Calculated properties

hybrid DFT (HSE06) gives Na3LiP2O7 (C2221) an optical permittivity ε_opt of 2.28, a refractive index (RI) of 1.51, an optical birefringence of 0.009, a sub-bandgap reflectance of 0.041 and an electronic contribution to the polarizability of 10.9 Å³ per formula unit.